DFT results

C3Er2Mo2 (C2/m, #12)
functional: r2SCAN+rVV10
elongation of the Wulff shape: 1.18
equilibrium crystal shape (ECS) flatness: 1.02
surface area fraction of the dominant form on the equilibrium crystal shape: 45 %
⟨γ⟩_Wulff: 2.19 J m⁻²
ΔEf (5 nm particle): -0.254 eV per atom
sphericity of the equilibrium crystal shape: 0.89

C3Ga2Zr5 (R-3m, #166)
functional: r2SCAN meta-GGA
elongation of the Wulff shape: 1.14
equilibrium crystal shape (ECS) flatness: 1
surface area fraction of the dominant form on the equilibrium crystal shape: 44 %
⟨γ⟩_Wulff: 1.931 J m⁻²
ΔEf (5 nm particle): -0.627 eV per atom
sphericity of the equilibrium crystal shape: 0.92

BaYb2O4 (Pnma)
functional: r2SCAN meta-GGA
elongation of the Wulff shape: 1.09
equilibrium crystal shape (ECS) flatness: 1.02
surface area fraction of the dominant form on the equilibrium crystal shape: 20 %
⟨γ⟩_Wulff: 1.07 J m⁻²
ΔEf (5 nm particle): -3.166 eV per atom
sphericity of the equilibrium crystal shape: 0.94

B-type scandium sesquioxide
functional: r2SCAN meta-GGA
elongation of the Wulff shape: 1.03
equilibrium crystal shape (ECS) flatness: 1.46
surface area fraction of the dominant form on the equilibrium crystal shape: 32 %
⟨γ⟩_Wulff: 1.132 J m⁻²
ΔEf (5 nm particle): -3.684 eV per atom
sphericity of the equilibrium crystal shape: 0.88

GeIrO4 (Cmmm, #65)
functional: r2SCAN meta-GGA
elongation of the Wulff shape: 1.01
equilibrium crystal shape (ECS) flatness: 1.37
surface area fraction of the dominant form on the equilibrium crystal shape: 29 %
⟨γ⟩_Wulff: 1.645 J m⁻²
ΔEf (5 nm particle): -1.150 eV per atom

InSn2Te3 (P-3m1)
functional: r2SCAN+rVV10
elongation of the Wulff shape: 1
equilibrium crystal shape (ECS) flatness: 1.02
surface area fraction of the dominant form on the equilibrium crystal shape: 33 %
⟨γ⟩_Wulff: 0.37 J m⁻²
ΔEf (5 nm particle): -0.215 eV per atom
sphericity of the equilibrium crystal shape: 0.95

Sr4Ni (Cmce)
functional: r2SCAN+rVV10
elongation of the Wulff shape: 1.04
equilibrium crystal shape (ECS) flatness: 1.299
surface area fraction of the dominant form on the equilibrium crystal shape: 35 %
⟨γ⟩_Wulff: 0.51 J m⁻²
ΔEf (5 nm particle): 0.224 eV per atom
sphericity of the equilibrium crystal shape: 0.92

orthorhombic inverse perovskite OSiSr3
functional: r2SCAN+rVV10
elongation of the Wulff shape: 1.014
equilibrium crystal shape (ECS) flatness: 1.04
surface area fraction of the dominant form on the equilibrium crystal shape: 59 %
⟨γ⟩_Wulff: 0.80 J m⁻²
ΔEf (5 nm particle): -1.362 eV per atom
sphericity of the equilibrium crystal shape: 0.91

Ru3Sc2Si4 (C2/c, #15)
functional: r2SCAN meta-GGA
elongation of the Wulff shape: 1.03
equilibrium crystal shape (ECS) flatness: 1.06
surface area fraction of the dominant form on the equilibrium crystal shape: 12.5 %
⟨γ⟩_Wulff: 2.03 J m⁻²
ΔEf (5 nm particle): -0.700 eV per atom
sphericity of the equilibrium crystal shape: 0.97

GeSe3 (P21/m, #11)
functional: r2SCAN+rVV10
elongation of the Wulff shape: 1.04
equilibrium crystal shape (ECS) flatness: 1.12
surface area fraction of the dominant form on the equilibrium crystal shape: 25 %
⟨γ⟩_Wulff: 0.25 J m⁻²
ΔEf (5 nm particle): -0.001 eV per atom
sphericity of the equilibrium crystal shape: 0.90

layered perovskite MoO4Sr2 (I4/mmm, #139)
functional: r2SCAN+rVV10
elongation of the Wulff shape: 1
equilibrium crystal shape (ECS) flatness: 1.16
surface area fraction of the dominant form on the equilibrium crystal shape: 33 %
⟨γ⟩_Wulff: 1.26 J m⁻²
ΔEf (5 nm particle): -2.662 eV per atom
sphericity of the equilibrium crystal shape: 0.91

Th3P4-type La3Se4
functional: r2SCAN+rVV10
elongation of the Wulff shape: 1
equilibrium crystal shape (ECS) flatness: 1
⟨γ⟩_Wulff: 0.81 J m⁻²
ΔEf (5 nm particle): -2.162 eV per atom
sphericity of the equilibrium crystal shape: 0.97